DFT results

| Compound | Space group | Functional | g(E_F) [per eV per atom] |
|---|---|---|---|
| HfTa4Fe5 | P4/mmm | r2SCAN | 0.60 |
| orthorhombic RhY₃Si₂ | Pnma, orthorhombic | r2SCAN | 0.48 |
| orthorhombic Zn₃AuCa | Cmcm, orthorhombic | r2SCAN | 0.43 |
| monoclinic La₆Ge₂BiSe₃ | C2/m, monoclinic | r2SCAN+rVV10 | 0.23 |
| orthorhombic Zn₈Au₃Ca₃ | Immm, orthorhombic | r2SCAN | 0.41 |
| rhombohedral Ag₂Pd₄Fe | R3̄m, rhombohedral | r2SCAN | 0.61 |
| tetragonal GaPt₁₅Mn₄ | P4/mmm, tetragonal | r2SCAN | 0.74 |
| orthorhombic Pu₂PdRbS₄ | Cmcm, orthorhombic | r2SCAN | 0.57 |
| cubic AuEr | Pm3̄m, cubic | r2SCAN | 0.46 |
| rhombohedral Hf₆NS | R3̄, rhombohedral | r2SCAN | 0.37 |
| rhombohedral NiScGe₂ | R3̄m, rhombohedral | r2SCAN | 0.36 |
| Th2Ni17-type Zn₁₇Gd₂ | - | r2SCAN | 0.22 |
| Ca2LaY | P4mm | r2SCAN | 0.64 |
| orthorhombic AgBaO₂ | Cmcm, orthorhombic | r2SCAN | 0.16 |
| hexagonal Bi₅ZrY₃ | P6₃/mcm, hexagonal | r2SCAN+rVV10 | 0.38 |
| SrIrO3 | R-3c | r2SCAN | 0.37 |
| orthorhombic In₂Zn₂Ca₃ | Cmmm, orthorhombic | r2SCAN | 0.47 |
| orthorhombic Bi₂IrMg₆ | Immm, orthorhombic | r2SCAN+rVV10 | 0.30 |
| rhombohedral Ga₂Fe₂V₃ | R3̄m, rhombohedral | r2SCAN | 0.54 |
| ZrBeGe | P63/mmc | r2SCAN | 0.11 |
| monoclinic Al₉Ni₃Ca₂ | C2/c, monoclinic | r2SCAN | 0.19 |
| SrLa2Ag6 | P6/mmm | r2SCAN | 0.70 |
| monoclinic Sn₂In₂Au₃ | C2/m, monoclinic | r2SCAN | 0.36 |
| Cs3Ag2LaF9 | P-3m1 | r2SCAN | 0.21 |
| monoclinic Y₅SeS₄ | C2/m, monoclinic | r2SCAN | 0.45 |
| trigonal CuAsTeO₆ | P3̄1c, trigonal | r2SCAN+U | 0.029 |
| orthorhombic In₄PtPdBa₂ | Amm2, orthorhombic | r2SCAN | 0.41 |
| tetragonal BiZr₃ | I4̄, tetragonal | r2SCAN | 0.59 |
| orthorhombic InZn₄Ag₃ | Pmma, orthorhombic | r2SCAN | 0.25 |
| V2B | Fddd | r2SCAN | 0.53 |
| orthorhombic Sn₂Ir₂Sc | Pmmn, orthorhombic | r2SCAN | 0.27 |
| hexagonal In₁₂Pd₇Ca₂ | P6̄, hexagonal | r2SCAN | 0.34 |